DFT-PBEsol predicts that Ba2SrLa3Ca6 (I4mm) (under biaxial strain of -1.5% in the (110) plane) has a volume of 42.0 Å³ per atom.